{"formula": "Ta2Nb2V7Ge", "sg": "P-3m1", "xc": "r2SCAN", "atomic volume [Å^3/atom]": 15.0}
{"formula": "Cu₅Zn₄Al", "sg": "P3̄m1, no. 164", "xc": "r2SCAN", "atomic volume [Å^3/atom]": 12.9}